Simulation summary

With transition-state theory on ωB97M-V//r2SCAN+rVV10, we obtain for the reaction MoO2Cl2 → MoO2Cl* + Cl* at a full inhibitor layer of (dimethylamino)trimethylsilane (bound by SiMe3(NMe2) + H* → SiC3H9* + C2H7N; 3.4 per nm²), less one molecule per cell, on a-InGaZnO4 with an OH site density of 6.9 sites/nm² (1.16 nm² cell, gas at 10 Pa) (remark: not checked against measurements; one patch of a glass that a learned potential made; the slab has a lower form; with estimated vibrations) a log10 of the site-normalised forward rate (s⁻¹) at 400 °C, reverse step neglected of 4.2.
With r2SCAN, we obtain for Ru_Rh in Rh (space group #225) a Ru Bader charge of 0.25 e, a Ru magnetic moment of 0.0 Bohr magnetons, a relaxation volume of -0.2 Å3 and a closest Ru-Rh contact of 2.67 Å.
Calculations on a silicon dangling bond back-bonded to three silicon atoms near the interface of SiO2 with Si(001) (model #3) (0.8 Å into the Si from interface 2, total charge 0, reaction: Si• + H2 → Si-H + H) with HISS (remark: one path at one site in one model; the end is hardly a minimum; the same calculation in HSE06 missed its lab check) yield an Ea,rev of 0.03 eV and a reaction energy, ΔE of 1.02 eV.
With r2SCAN+rVV10, we obtain for Mo replacing a host Nb atom at the 180° domain wall lying in the (11-20) plane of ferroelectric LiNbO3 (R3c) (the Y wall, charge +1, defect at (0.5, 0.5, 0.5) of the non-polar parent's rhombohedral cell, one defect per 82 Å² of wall) (remark: not checked against measurements; uncorrected for its images' field, which can attract the wall) a defect–wall interaction energy, with attraction counted as positive of 0.027 eV and a magnitude of the energy change of the defect from one domain to the other of 0.001 eV.
With rev-vdW-DF2, we obtain for Pd in place of one Ni atom 4.0 Å below the Ni/Si-terminated NiSi(111) surface (axes b < a < c) (remark: this method missed its lab check on pure metals) a Pd-on-Ni substitutional formation energy E_form with chemical potentials from the elemental solids (Ni ferromagnetic) of 0.23 eV.
Calculations on a C atom (bonded to 3 C and N) of intact adsorbed tBuNH2 on clean Si-Co-Si trilayer-terminated CoSi2(111) (coverage 0.91 per nm²) with r2SCAN+rVV10 yield a smallest bonded C–C distance of 1.52 Å, a longest C–C bond length of 1.53 Å, a r(C-N) of 1.52 Å and a vertical position with respect to the top non-H surface atom prior to adsorption of 3.1 Å.
With r2SCAN with HSE06 band edges, we obtain for B_i in Si2CN4 (space group #41) (with chemical potentials relative to the elements of -2.75 eV for B) (remark: a lower state may be missing; the host itself is unstable; the chemical potentials are unsure; not checked against measurements) a formation energy in the +2 charge state with the Fermi level at the valence band maximum of 2.59 eV, a formation energy in the +1 charge state with the Fermi level at the valence band maximum of 2.69 eV, a formation energy in the 0 charge state with the Fermi level at the valence band maximum of 5.51 eV, a formation energy in the -1 charge state with the Fermi level at the valence band maximum of 9.02 eV, a formation energy in the -2 charge state with the Fermi level at the valence band maximum of 13.10 eV and a formation energy with the Fermi level at midgap of 5.51 eV.
Calculations on the reaction Ru(tmm)(CO)3 → Ru(tmm)(CO)2* + CO (Ru(tmm)(CO)3 = tricarbonyl(trimethylenemethane)ruthenium) at a full inhibitor layer of acetic acid (bound by AcOH + OH* → C2H3O2* + H2O; 6.7 per nm²) on a-HfO2 with an OH site density of 6.7 sites/nm² (1.19 nm² cell) with optB88-vdW//r2SCAN+rVV10 (remark: not checked against measurements; a structure isn't fully relaxed; a surface atom is drawn up, over an unknown barrier; from a constrained structure, not a true saddle; one patch of a glass that a learned potential made; other bonds change too) yield a TS energy relative to separated reactants of 3.67 eV, a transition-state energy relative to the adsorbed state of 4.49 eV and a shift of the transition-state energy by the inhibitor, inhibited less uninhibited surface, each at its best site of 3.10 eV.
With PBEsol on r2SCAN geometries, we obtain for an additional ruthenium atom in an a-C:H matrix with 36 atomic percent hydrogen (charge +2, Fermi level at mid-gap, mean over cells' lowest sites) (remark: not checked against measurements; the glass is a bond-switching model) a solution energy referenced to bulk Ru of 5.26 eV and a dissolution energy with respect to a free Ru atom of -2.50 eV.
With transition-state theory on rev-vdW-DF2//r2SCAN+rVV10, we obtain for the reaction Mo(CO)6 → Mo(CO)5* + CO at a full inhibitor layer of 2,2,6,6-tetramethyl-3,5-heptanedione (enol) (bound by Hthd + OH* → C11H19O2* + H2O; 1.8 per nm²), less one molecule per cell, on amorphous Al2O3 with 7.2 OH per nm² (1.11 nm² cell, gas at 10 Pa) (remark: not checked against measurements; one patch of a glass that a learned potential made; the slab has a lower form; with estimated vibrations) a base-10 logarithm of the per-site net rate in s⁻¹ at 150 °C, assuming no competing reactions of -8.6, a base-10 logarithm of the per-site net rate in s⁻¹ at 250 °C, assuming no competing reactions of -7.1 and a base-10 logarithm of the per-site net rate in s⁻¹ at 350 °C, assuming no competing reactions of -6.1.
With ωB97M-V/C-PCM//B3LYP-D4, we obtain for Si nitride Si-N scission by H3PO4 (Si(NH2)(OH)2-NH2 cluster, aqueous phase) (3 further explicit waters, etchant at 1 mol/L, associative path) (remark: this method missed its lab check; the change with temperature is unreliable; ωB97M-V's Si-N barriers are far below those from measured etch rates) a lg(k/s⁻¹) per bond from Eyring theory at 80 °C and c(etchant) = 1 mol/L of 8.6 and a lg(k/s⁻¹) per bond from Eyring theory at 160 °C and c(etchant) = 1 mol/L of 9.1.
Calculations on the second transition state in the aqueous cleavage of the Si-O bond of Si(OSiH3)2(OH)-OSiH3 (a cluster model of SiO2) by HF2⁻ with NH4⁺ (3 further explicit waters, etchant at 1 mol/L, its parts already together, associative path; at this point: H transfer) with ωB97M-V/SMD//B3LYP-D4 yield a WBI of the Si–O bond to the leaving group of 0.43, an intrinsic atomic orbital (IAO) charge on the Si center of 1.90 e and a net atomic charge of the leaving O from IAO population analysis of -0.90 e.